Computed values

formula	symmetry	system	theory	remark	result
Pd at the Σ5 (310)[001] symmetric tilt grain boundary in fcc Cu	-	substituting for Cu 2.1 Å from the boundary plane, one solute atom per 0.81 nm²	DFT-r2SCAN	this method missed its lab check	energy of the segregated solute minus that of the solute on a substitutional site in bulk Cu -0.08 eV
Ti2CN	I41/amd	-	DFT-r2SCAN	-	average Bader charge of Ti 1.80 e; average Bader charge of C -1.86 e; average Bader charge of N -1.74 e
C interstitial at the coincidence-site-lattice interface between RuAl(110) and Si-terminated 3C-SiC(111)	-	minimum-energy interstitial site, 1 solute atom/1.64 nm², supercell matching 13:20 surface cells, rotation θ = 16.1°, ε(SiC) = 0.8%, -1.3%	DFT-r2SCAN	not checked against measurements; an idealized interface, with no sites tried inside the SiC; the host has moments that may be an artifact	segregation energy relative to an interstitial site in bulk RuAl (negative = favourable) -0.17 eV
monoclinic HfO2	P21/c	interstitial H, charge 0, spin 1/2, about C1 symmetry, nucleus: H with 1 O at 1.80 Å and 2 Hf at 2.13 to 2.50 Å, part of the defect and with the most spin	PBEsol on HSE06 geometries	this charge is never the stable one	A<sub>iso</sub>(¹H) 972 MHz; ¹H anisotropic hyperfine constant b (A∥ = a + 2b) 6.21 MHz; atomic spin population (Voronoi partitioning) 0.544 electrons